*AlH2(CH3) → *AlH(CH3) + *H on the Al/Co-terminated CoAl(110) facet
functional: harmonic transition-state theory on optB88-vdW//rev-vdW-DF2
remark: the same calculation in rev-vdW-DF2 missed its lab check on barriers
lg(k_fwd/s⁻¹) at 200 °C: 13.0
lg(k_fwd/s⁻¹) at 300 °C: 13.0
lg(k_fwd/s⁻¹) at 400 °C: 13.1
base-10 logarithm of the per-site reverse rate constant in s⁻¹ at 300 °C and unit coverages: 11.9
log10 of the reaction probability per gas-surface collision at 300 °C: 0.0